First-principles data

compound; symmetry; system; method; remark; result
[CH3][N]1[SiH]2[N]([CH3])[C]12[CH3] adsorbed on Ir(111); -; -; rev-vdW-DF2; "this method missed its lab check on binding energies; a pose with a barely broken bond is lower; some starts fell apart, so it may be short-lived"; "harmonic Gibbs free energy of adsorption at 10 Pa and 200 °C -2.29 eV; harmonic Gibbs free energy of adsorption at 10 Pa and 300 °C -1.94 eV; harmonic Gibbs free energy of adsorption at 10 Pa and 400 °C -1.59 eV"
a-Al₂O₃ with OH coverage of 7.2 nm⁻²; -; Cl atom (bonded to Ta) of intact adsorbed TaCl5, θ = 0.90 nm⁻²; HSE06 ΔSCF on r2SCAN+rVV10 geometries; "its lab check passed, but had no case like this; one small patch, and a learned potential made the glass; the surface is metastable, as it has a lower form; a bond of the surface opens"; Cl 2p3/2 core ionization energy (relative to the vacuum level of the surface with no adsorbate, calibrated using one experimental peak) 202.75 eV
nickel monoaluminide; #221; zinc diffusion by exchange with a vacancy, substitutional on the Ni site, paired with a Ni vacancy, chemical potentials limited by the elemental phases or spontaneous vacancy formation, competing compounds neglected; DFT (r2SCAN); "this method missed its lab check; an upper bound; diffusion in real samples may be far faster"; "activation energy of diffusion with equilibrium vacancies, Ni-rich 3.87 eV; activation energy of diffusion with equilibrium vacancies, Al-rich 2.81 eV"
amorphous indium-zinc oxide (1:2 In:Zn); -; "Zn atom (bonded to 3 O; 2.83 Å from the defect) at interstitial H (charge -1; as H on metal; nearest metals Zn at 1.6 Å, In at 1.9 Å, Zn at 2.7 Å, Zn at 2.8 Å and Zn at 2.8 Å)"; DFT (r2SCAN); "such values missed their lab check; a learned potential made the glass; the structure isn't a minimum in HSE06; usually not the lowest form at this charge"; "⁶⁷Zn NMR quadrupolar coupling parameter C_Q 47.3 MHz; asymmetry parameter η of the electric field gradient tensor 0.28"